Computed values

Formula  Symmetry  Case  Theory  Remark  Result
Br6 Fr2 Pd1  Fm-3m  neutral Fr monovacancy (V_Fr), 36-atom cell  PBEsol  doubtful  total spin moment per cell 0.979 Bohr magnetons
Ir2 Mg2 Si1  P4/mbm  (100) slab, 6.1 Å film  HSE06  -  calculated band gap 0.00 eV